## bare C54-TiSi2(001), N atom (bonded to 2 C and Hf) of intact adsorbed HfCp(NMe2)3, coverage 0.64 per nm²
r²SCAN ΔSCF on r²SCAN+rVV10 geometries results
remark: not checked against measurements; the thin slab distorts; the surface is metastable, as it has a lower form; partly dissociated, with a bond stretched by over 18%; at best metastable, as a reacted form is lower
initial-state part of the N 1s shift (relative to N bonded to 2 C and Hf in gaseous HfCp(NMe2)3, a mean over 3 such atoms, after adding the adsorbate-free surface's work function): 0.67 eV

## bare hexagonal La2O3(0001), N atom (bonded to 2 C and Hf, and to La of the surface; one of 3 alike) of intact adsorbed HfCp(NMe2)3, coverage 0.83 per nm²
r²SCAN ΔSCF on r²SCAN+rVV10 geometries results
remark: not checked against measurements
ground-state (initial-state) contribution to the N 1s binding-energy shift relative to N bonded to 2 C and Hf in gaseous HfCp(NMe2)3, averaged over 3 such atoms: 0.55 eV

## adsorbate-free Mo (110) facet, N atom (bonded to 2 C and Zr) of intact adsorbed Zr(NEtMe)4, coverage 0.65 per nm²
r²SCAN ΔSCF on r²SCAN+rVV10 geometries results
remark: not checked against measurements
initial-state part of the N 1s shift (relative to N bonded to 2 C and Zr in gaseous Zr(NEtMe)4, after adding the adsorbate-free surface's work function): 1.63 eV